Q: What does ωB97M-V//ωB97X-D3(BJ) give for gaseous Ni(C2H5)Cp?
A: The multiplicity of the most stable spin state is 1.

Q: What does transition-state theory on rev-vdW-DF2//r2SCAN+rVV10 give for the etch step (*NH)(*O)2SiF + CH3F(g) → (*O)2SiF2···*NH(CH3) (CH3F adding across the Si-N back bond; NH in place of one of the site's O neighbours) on SiO2(101) (α-cristobalite) with a surface hydroxyl density of 4.9 nm⁻² in the form of single silanols (1.63 nm² cell) (remark: r2SCAN+rVV10 missed its lab check on barriers)?
A: The log10 of the gas-surface reaction rate per open site in s⁻¹ at 1 Torr and 25 °C, gas phase as the initial state is -34.6, the log10 of the gas-surface reaction rate per open site in s⁻¹ at 1 Torr and 250 °C, gas phase as the initial state is -19.1, the log10 of the gas-surface reaction rate per open site in s⁻¹ at 1 Torr and 600 °C, gas phase as the initial state is -10.6, the log10 of the surface reaction rate constant in s⁻¹ at 25 °C, from the adsorbed state is -28.7, the log10 of the surface reaction rate constant in s⁻¹ at 250 °C, from the adsorbed state is -11.5 and the log10 of the surface reaction rate constant in s⁻¹ at 600 °C, from the adsorbed state is -2.3.

Task: estimate the B2GP-PLYP-D3(BJ)//ωB97X-D3(BJ) result for ion-pair production in the gas phase (e + RuHCl → RuH⁺ + Cl⁻ + e) (remark: not checked against measurements; a ground state's spin is unsure).
Answer: thermochemical onset at 0 K 8.12 eV

Q: What does r2SCAN give for Ag at the (10-11)[1-210] symmetric tilt grain boundary in hcp Ru (substituting on the most open Ru site, one solute atom per 0.66 nm²) (remark: this method missed its lab check)?
A: The E_seg relative to a substitutional site in bulk Ru (negative if bound) is -0.32 eV.

Q: What does transition-state theory on rev-vdW-DF2//r2SCAN+rVV10 give for the reaction CF3COOH → C2OF3* + O* + H* (in which further bonds part too) on clean W(110) (1.13 nm² cell, gas at 10 Pa) (remark: this method missed its lab check on sticking probabilities)?
A: The Arrhenius activation energy at 250 °C, relative to the adsorbed state is 0.44 eV, the log10 of the surface reaction rate constant relative to the adsorbed state, k in s⁻¹, T = 250 °C is 9.1 and the log10 of the reactive uptake coefficient at 250 °C is 0.0.

Task: estimate the B2GP-PLYP-D3(BJ)//ωB97X-D3(BJ) result for the reaction MoCl2(OH)(g) + e⁻ → MoCl2⁻(g) + OH(g) (remark: not checked against measurements).
Answer: thermochemical onset at 0 K 1.95 eV

Q: What does r2SCAN+rVV10//rev-vdW-DF2 give for the surface reaction CH2C(CH)CH2* + O* ⟶ CH2C(C)CH2* + OH* on the Mo(111) slab (remark: not checked against measurements)?
A: The energy change of the surface reaction, each species adsorbed on its own is 0.08 eV.

Q: What does TASK on r2SCAN+rVV10 geometries give for a polar Pca2_1 Hf0.5Zr0.5O2(001) slab between the (110) faces of two molybdenum electrodes shorted together (8 cation planes thick, ordered alloy, bcc Mo strained to fit the film, abrupt single-domain model, polarization counted from cubic fluorite, with 1/2 F added for each outermost cation at its top interface, polarized away from the top interface) (remark: the same calculation in HSE06 missed its lab check)?
A: The electron Schottky barrier height with polarization pointing away from the interface is 1.71 eV, the φBn at the interface where P points from the film into the electrode is 1.83 eV, the hole Schottky barrier height with polarization pointing away from the interface is 3.62 eV and the depth of the valence-band maximum below the electrode Fermi level (P toward the interface) is 3.50 eV.

Task: estimate the optB88-vdW//rev-vdW-DF2 result for cyclo[CCH(O)CH2CH2CCHCH2CH](ads) + O(ads) → cyclo[CCH(O)CH2CH2CCHCHCH](ads) + OH(ads) on Rh(211) (remark: not checked against measurements).
Answer: energy change of the surface reaction, each species adsorbed on its own -0.71 eV

Q: What does ωB97M-V//ωB97X-D3(BJ) give for SiH2I2 + AlCl3 → SiHClI2 + AlHCl2 (gas-phase ligand exchange) (remark: not checked against measurements)?
A: The enthalpy change of the reaction at 298 K is 55.7 kJ mol⁻¹, the ΔG_rxn (100 °C, 1 bar) is 51.3 kJ mol⁻¹, the ΔG_rxn (200 °C, 1 bar) is 50.2 kJ mol⁻¹, the ΔG_rxn (300 °C, 1 bar) is 49.0 kJ mol⁻¹ and the ΔG_rxn (400 °C, 1 bar) is 47.8 kJ mol⁻¹.

Task: estimate the HSE06 result for the scandium interstitial in diamond cubic Si in Fd-3m, No. 227 (charge +1, spin 1, about C3v symmetry, nucleus: Si with 4 Si at 2.35 to 2.48 Å and 1 Sc at 2.77 Å, 2.77 Å from the atom with the most spin, mean of 3 alike) (remark: the ground state is unsure; the isotropic part lacks core polarization).
Answer: isotropic hyperfine constant a(²⁹Si) 4.05 MHz and ²⁹Si anisotropic hyperfine parameter b (with A∥ = a + 2b) -1.67 MHz

Task: estimate the r2SCAN + Boltzmann transport with a constant mean free path result for tetragonal Sr-Pd-Bi compound SrPd2Bi2 in P4/nmm, No. 129 (r2SCAN structure) (remark: not checked against measurements; without dispersion, so weakly bound layers or chains may lie too far apart).
Answer: orbital magnetoresistance with the field perpendicular to the current (three-axis average, field × mean free path = 100 T nm) 3.4 %, orbital magnetoresistance with the field perpendicular to the current (three-axis average, field × mean free path = 1000 T nm) 75 %, orbital magnetoresistance with field parallel to current (average of three axes, B times mean free path = 100 T nm) 1.3 % and orbital magnetoresistance with field parallel to current (average of three axes, B times mean free path = 1000 T nm) 16 %

Q: What does r2SCAN+rVV10//rev-vdW-DF2 give for atomic Cl adsorbed on Al-terminated θ-CuAl2(001) precovered with 8.2 Cl per nm² (1.46 nm² cell) (remark: the same calculation in rev-vdW-DF2 missed its lab check on clean surfaces; the surface itself rearranges)?
A: The Ead (negative = bound) is -3.21 eV and the change in adsorbate binding energy from the clean surface (positive = weakened, negative = strengthened) is 0.70 eV.

Q: What does ωB97X-D3(BJ) give for gaseous NCl2 (name: nitrogen dichloride)?
A: The r(N-Cl) (center to ligand) is 1.683 Å and the angle between two N–Cl bonds is 111 deg.

Task: estimate the rev-vdW-DF2 result for adsorbed SiH3Cl on Co/Si-terminated CoSi2(110) (remark: this method missed its lab check; some starts fell apart, so it may be short-lived).
Answer: Ead (negative = bound) -0.44 eV and formation energy E_f with respect to gaseous SiH4, HCl and H2 -1.19 eV

Task: estimate the rev-vdW-DF2 result for AlF_ads on iridium (111).
Answer: shortest interfacial Al–Ir bond, adsorbate Al to surface Ir 2.49 Å and aluminum–fluorine bond length in the adsorbate 1.65 Å